Simulation summary

| Compound | Case | Functional | Remark | Result |
|---|---|---|---|---|
| bare Mo(110) | inhibitor layer of pyrrole (bound by pyrrole → C4H4N* + ½ H2), 1.54 nm² cell | r2SCAN+rVV10 | this method missed its lab check on layers' densities and losses; the full layer is unfavourable at 200 °C and 100 Pa | saturation coverage (until sites run out or further molecules gain over 2.0 eV less than the first) 4.6 molecules per nm² |
| amorphous Si<sub>3</sub>N<sub>4</sub> surface with 4.3 NH<sub>2</sub> nm⁻² and 4.3 NH nm⁻² | inhibitor layer of ethanol (bound by EtOH → C2H5O* + H*, opening a bond of the surface), 1.16 nm² supercell | r2SCAN+rVV10 | this method missed its lab check on layers' densities and losses; one more molecule would fit; one patch of a glass that a learned potential made; sensitive to the site; the slab has a lower form; this layer may not form | saturation coverage (until sites run out or further molecules gain over 1.0 eV less than the first) 1.7 molecules per nm² |
| amorphous HfO<sub>2</sub> surface with an OH density of 6.7 nm⁻² | inhibitor layer of isopropanol (bound by iPrOH + OH* → C3H7O* + H2O), 1.19 nm² supercell | HSE06-D3(BJ)//r2SCAN+rVV10 | r2SCAN+rVV10 missed its lab check on layers' densities and losses; one patch of a glass that a learned potential made; the full layer is unfavourable at 200 °C and 100 Pa | saturation coverage (until sites run out or further molecules gain over 0.7 eV less than the first) 5.0 molecules per nm² |
| methylated a-SiO<sub>2</sub> slab modeling SiOCH, bearing 2.8 Si-CH<sub>3</sub> groups and 1.4 OH groups per nm² | inhibitor layer of 1,3-diisopropylimidazol-2-ylidene (bound by IiPr + H* → C9H17N2*), 1.45 nm² supercell | ωB97M-V//r2SCAN+rVV10 | r2SCAN+rVV10 missed its lab check on layers' densities and losses; one more molecule would fit; one patch of a glass that a learned potential made; the slab may have a lower form | saturation coverage (until sites run out or further molecules gain over 0.5 eV less than the first) 0.7 molecules per nm² |
| W(110) surface covered by half a monolayer of oxygen on triply coordinated sites in a (2×1) pattern | inhibitor layer of (dimethylamino)trimethylsilane (bound by SiMe3(NMe2) → SiC3H9* + C2H6N*), 1.70 nm² supercell | rev-vdW-DF2//r2SCAN+rVV10 | r2SCAN+rVV10 missed its lab check on layers' densities and losses; sensitive to the site | saturation coverage (until sites run out or further molecules gain over 0.8 eV less than the first) 1.2 molecules per nm² |
| amorphous Al2O3 with 7.2 OH per nm² | inhibitor layer of pyrrole (bound by pyrrole + OH* → C4H4N* + H2O), 1.11 nm² cell | optB88-vdW//r2SCAN+rVV10 | r2SCAN+rVV10 missed its lab check on layers' densities and losses; one patch of a glass that a learned potential made; sensitive to the site; the slab has a lower form; this layer may not form | saturation coverage (until sites run out or further molecules gain over 0.6 eV less than the first) 2.7 molecules per nm² |
| Cu (111), bare | inhibitor layer of 1-hexene (bound by BuCHCH2 → C6H11* + ½ H2), 1.48 nm² supercell | optB88-vdW//r2SCAN+rVV10 | r2SCAN+rVV10 missed its lab check on layers' densities and losses; the full layer is unfavourable at 200 °C and 100 Pa | saturation coverage (until sites run out or further molecules gain over 0.5 eV less than the first) 2.7 molecules per nm² |
| amorphous Ta<sub>2</sub>O<sub>5</sub> surface with an OH density of 4.7 nm⁻² | inhibitor layer of aniline (bound by aniline + OH* → C6H6N* + H2O), 1.27 nm² supercell | rev-vdW-DF2//r2SCAN+rVV10 | r2SCAN+rVV10 missed its lab check on layers' densities and losses; one patch of a glass that a learned potential made; the full layer is unfavourable at 200 °C and 100 Pa; the slab has a lower form | saturation coverage (until sites run out or further molecules gain over 0.5 eV less than the first) 3.9 molecules per nm² |